DFT results

Task: estimate the r²SCAN result for LaPtP [P63/mmc].
Answer: formation energy -1.55 eV per atom

Q: What does r2SCAN+rVV10 give for the (0001) facet of ScI3 (scandium triiodide) [R-3]?
A: The surface energy is 0.11 J/m².

Task: estimate the r2SCAN+rVV10 result for Hg3ZnTe4 [I-42m].
Answer: bulk modulus 45 GPa

Q: What does r²SCAN give for MoSi2-type Ti2Pd [I4/mmm]?
A: The net magnetic moment is 0.00 μB per atom.

Task: estimate the PBEsol+DMFT at 600 K with a fixed double counting result for Mn4Al11 [P-1].
Answer: magnetic ions' share of the states at the poorer edge of the gap by DMFT, taken as 0 if there is no gap or a wide band sets it 0.00 %

Q: What does r²SCAN give for LiCdCl3 [C2/m]?
A: The net magnetic moment is 0.00 μB per atom.

Q: What does r²SCAN give for PdAg4Au4 [I4/mmm]?
A: The formation energy is -0.09 eV per atom.

Task: estimate the the RPA on the bulk modulus (on r2SCAN's orbitals) result for zinc-blende indium(III) antimonide [F-43m].
Answer: bulk modulus by the RPA 48 GPa
In experiments on it, the bulk modulus is 47 GPa (zincblende).

Q: What does r²SCAN give for MoAlGe [Fdd2]?
A: The energy given off on taking up solid S is 1.77 eV per S atom and the mass that the first step takes up as S is 20.5 %.

Task: estimate the r²SCAN result for TlPt2S3 [P-3m1].
Answer: net magnetic moment 0.00 μB per atom

Q: What does r²SCAN give for Pt3Ge(101) surface [I4/mcm]?
A: The work function is 5.32 eV.

Q: What does r2SCAN+rVV10 give for Pb5Bi2S8 [P-3m1]?
A: The density is 7.24 g/cm³, the energy above competing phases is 16 meV/atom and the cohesive energy is 3.58 eV/atom.